At the RPBE//r2SCAN+rVV10 level, the reaction O(surface) + 2 HF(g) → 2 F(surface) + H2O(g) on initially bare ZrO2(-111) (monoclinic phase), 1.5 O/nm² exchanged, 2 F in for every O out (simulation cell with a 1.33 nm² cross-section parallel to the surface) (remark: not checked against measurements) shows a ΔEr averaged over coverage from 0 to this value of -1.82 eV and a mean energy of reaction for raising the coverage from 0.8 per nm² to this value of -1.76 eV.
At the r2SCAN+rVV10 level, the reaction O(surface) + F2(g) → 2 F(surface) + 1/2 O2(g) on fluorinated wurtzite ZnO(0001), with 5.6 bridging F per nm², after replacing 3.7 O per nm² by 2 F each (1.08 nm² cell) (remark: not checked against measurements; the polar slab has an unscreened field) shows a ΔEr averaged over coverage from 0 to this value of -4.93 eV.
At the r2SCAN+rVV10 level, the reaction HBr(g) → Br(surface) + 1/2 H2(g) on initially bare Si(100), with buckled dimers (p(2×2)), after adsorbing 13.5 Br per nm² (1.18 nm² cell) (remark: this method missed its lab check on metals; a rebuilt layer, which a real surface needn't reach) shows a ΔEr averaged over coverage from 0 to this value of -1.23 eV.
At the HSE06//r2SCAN+rVV10 level, the reaction 2 N(surface) + 3/2 O2(g) → 3 O(surface) + N2(g) on β-Si3N4(10-10) after 3.0 exchange reactions per nm² on the bare surface, each replacing 2 N with 3 O (simulation cell with a 1.32 nm² cross-section parallel to the surface) (remark: not checked against measurements; a rebuilt layer, which a real surface needn't reach; this coverage is unstable against its neighbours, or a lower structure was missed) shows a ΔEr averaged over coverage from 0 to this value of -11.75 eV.
At the RPBE//r2SCAN+rVV10 level, the reaction NH3(g) → N(surface) + 3/2 H2(g) on N adsorbed on clean Mo(110), coverage 4.8 nm⁻² (simulation cell with a 0.84 nm² cross-section parallel to the surface) (remark: r2SCAN+rVV10 missed its lab check) shows a ΔEr averaged over coverage from 0 to this value of -0.62 eV.
At the RPBE//r2SCAN+rVV10 level, the reaction NH3(g) → N(surface) + 3/2 H2(g) on N adsorbed on clean Al(111), coverage 14.5 nm⁻² (simulation cell with a 0.83 nm² cross-section parallel to the surface) (remark: r2SCAN+rVV10 missed its lab check; a rebuilt layer, which a real surface needn't reach) shows a ΔEr averaged over coverage from 0 to this value of -0.64 eV.
According to HSE06//r2SCAN+rVV10, the reaction HF(g) → HF(surface, split or whole) on initially bare α-Al2O3(0001), after adsorbing 10.2 HF per nm² (1.37 nm² cell) (remark: not checked against measurements; a rebuilt layer, which a real surface needn't reach) has a ΔEr averaged over coverage from 0 to this value of -1.68 eV and a mean energy of reaction for raising the coverage from 7.3 per nm² to this value of -1.26 eV.
At the r2SCAN+rVV10 level, the reaction HCl(g) → Cl(surface) + 1/2 H2(g) on initially bare Cu(110), after adsorbing 8.4 Cl per nm² (0.72 nm² cell) (remark: this method missed its lab check) shows a ΔEr averaged over coverage from 0 to this value of -1.37 eV.
At the rev-vdW-DF2//r2SCAN+rVV10 level, the reaction 1/2 Br2(g) → Br(surface) on initially bare Ir(111), after adsorbing 7.9 Br per nm² (0.76 nm² cell) (remark: r2SCAN+rVV10 missed its lab check) shows a ΔEr averaged over coverage from 0 to this value of -1.49 eV and a mean energy of reaction for raising the coverage from 5.2 per nm² to this value of -1.05 eV.
According to rev-vdW-DF2//r2SCAN+rVV10, the reaction N(surface) + 3/2 Br2(g) → 3 Br(surface) + 1/2 N2(g) on initially bare AlN(10-10), after replacing 4.3 N per nm² by 3 Br each (simulation cell with a 0.93 nm² cross-section parallel to the surface) (remark: not checked against measurements; a rebuilt layer, which a real surface needn't reach) has a ΔEr averaged over coverage from 0 to this value of -3.45 eV.
According to r2SCAN+rVV10, the reaction N(surface) + 3 HCl(g) → 3 Cl(surface) + NH3(g) on initially bare GaN(10-10), after replacing 2.0 N per nm² by 3 Cl each (simulation cell with a 0.99 nm² cross-section parallel to the surface) (remark: not checked against measurements) has a ΔEr averaged over coverage from 0 to this value of -4.38 eV and a mean energy of reaction for raising the coverage from 1.0 per nm² to this value of -4.10 eV.
According to r2SCAN+rVV10, the reaction OH(surface) + 1/2 F2(g) → F(surface) + 1/2 O2(g) + 1/2 H2(g) on amorphous HfO2 with 6.7 OH per nm², after replacing 0.8 OH per nm² by F (1.20 nm² cell) (remark: not checked against measurements; one patch of a glass that a learned potential made) has a ΔEr averaged over coverage from 0 to this value of -1.08 eV.